At the r²SCAN level, CoFeP₂ in Pmc2₁, #26 shows a cell volume per atom of 11.2 Å3/atom.